Calculated properties

amorphous hydrogenated silicon carbonitride (a-SiCN:H) containing 39 at.% hydrogen (Si36N22C28H54 model), reaction Si-H + CH3OH → Si-OCH3 + H2 of one molecule with one Si-H bond, at one 1.49 Å bond picked as typical, with the attacked Si bonded to 2 H and 2 C, and the leaving H to 1 Si, with the molecule beside it, before it reacts by r2SCAN+rVV10 (remark: the glass is a bond-switching model) -> partial charge of the attacked silicon from Bader analysis 2.71 e, Bader charge q(H) of the leaving atom -0.67 e, Bader effective charge of the O atom originating from the molecule -1.17 e, AIM charge on the hydrogen atom being transferred 0.59 e
porous organosilicate glass (SiCOH) with a CH3:Si ratio of 2:3 (Si27C18O45H54 model), reaction Si-O + HF → Si-F + H-O of one molecule with one Si-O bond, one representative Si–O–Si bridge (angle 133°, bond to be broken 1.63 Å), attacked Si linked to 3 O and 1 C, leaving O to 2 Si, molecule alongside but not yet reacted by r2SCAN+rVV10 (remark: the glass is a bond-switching model) -> partial charge of the attacked silicon from Bader analysis 3.14 e, Bader charge q(O) of the leaving atom -1.63 e, Bader effective charge of the F atom originating from the molecule -0.81 e, AIM charge on the hydrogen atom being transferred 0.76 e
a-Si:H with 10 at.% H (H12Si108 model), reaction Si-H + H2 → Si-H + H2 of one molecule with one Si-H bond, at one 1.49 Å bond picked as typical, with the attacked Si bonded to 1 H and 3 Si, and the leaving H to 1 Si, at the transition state by r2SCAN+rVV10 (remark: a learned potential made the glass; other bonds change too) -> partial charge of the attacked silicon from Bader analysis 0.80 e, Bader charge q(H) of the leaving atom -0.37 e, net atomic charge of the molecule's attacking H from Bader analysis -0.44 e, AIM charge on the hydrogen atom being transferred 0.07 e
silicon-rich a-SiN:H ([H] = 13 at.%, cell composition Si52N56H16), reaction Si-Si + HF → Si-F + H-Si of one molecule with one Si-Si bond, at one 2.44 Å bond picked for a low product, with the attacked Si bonded to 3 N and 1 Si, and the leaving Si to 3 N and 1 Si at angles of 90°, 114° and 119° to the bond, at the transition state by r2SCAN+rVV10 (remark: the glass is a bond-switching model; the highest of 2 saddles; a higher saddle may lie on the way) -> partial charge of the attacked silicon from Bader analysis 2.67 e, Bader charge q(Si) of the leaving atom 2.61 e, Bader effective charge of the F atom originating from the molecule -0.76 e, AIM charge on the hydrogen atom being transferred -0.08 e
amorphous SiOCN with 11 at.% H (Si40O40N18C10H14 model), reaction Si-N + H2 → Si-H + H-N of one molecule with one Si-N bond, at one 1.73 Å bond picked for a low transition state, with the attacked Si bonded to 2 O, 1 N and 1 C, and the leaving N to 3 Si at angles of 107° and 135° to the bond, with the molecule beside it, before it reacts by r2SCAN+rVV10 (remark: the glass is a bond-switching model) -> partial charge of the attacked silicon from Bader analysis 3.08 e, Bader charge q(N) of the leaving atom -2.31 e, net atomic charge of the molecule's attacking H from Bader analysis -0.01 e, AIM charge on the hydrogen atom being transferred 0.01 e
amorphous silicon oxyfluoride (SiOF) whose F atomic fraction is 7% (represented by Si36F8O68), reaction Si-O + NH3 → Si-NH2 + H-O of one molecule with one Si-O bond, TS, one representative site with initial d(Si–O) = 1.62 Å and ∠Si–O–Si = 141°, attacked Si neighbors 4 O, leaving O neighbors 2 Si by r2SCAN+rVV10 (remark: the glass is a bond-switching model) -> partial charge of the attacked silicon from Bader analysis 3.22 e, Bader charge q(O) of the leaving atom -1.54 e, Bader effective charge of the N atom originating from the molecule -1.53 e, AIM charge on the hydrogen atom being transferred 0.56 e
phosphosilicate glass with one P to eight Si (modelled as Si32P4O74), reaction Si-O + H2O → Si-OH + H-O of one molecule with one Si-O bond, at one 1.62 Å bond picked as typical, with the attacked Si bonded to 4 O, and the leaving O to 2 Si at an angle of 137° to the bond, at the transition state by r2SCAN+rVV10 (remark: the glass is a bond-switching model) -> partial charge of the attacked silicon from Bader analysis 3.25 e, Bader charge q(O) of the leaving atom -1.54 e, Bader effective charge of the O atom originating from the molecule -1.40 e, AIM charge on the hydrogen atom being transferred 0.66 e
amorphous Hf2Si2O5N2, reaction Si-O + H2O → Si-OH + H-O of one molecule with one Si-O bond, at one 1.64 Å bond picked for a low transition state, with the attacked Si bonded to 3 O and 1 N, and the leaving O to 1 Si and 2 Hf at angles of 90° and 138° to the bond, at the transition state by r2SCAN+rVV10 (remark: a learned potential made the glass; other bonds change too; the attacked bond doesn't fully break) -> partial charge of the attacked silicon from Bader analysis 3.18 e, Bader charge q(O) of the leaving atom -1.50 e, Bader effective charge of the O atom originating from the molecule -1.32 e, AIM charge on the hydrogen atom being transferred 0.66 e